First-principles data

## Ba4Ca3ScSb4 in I-42m
vdW-DF3-opt1 results
energy of mixing from BaCaSb and BaScSb in the P4/nmm structure: 25.04 meV/atom